Calculated properties

Ba6PtS5 in C2/m by r2SCAN+rVV10 -> volume 32.5 Å³ per atom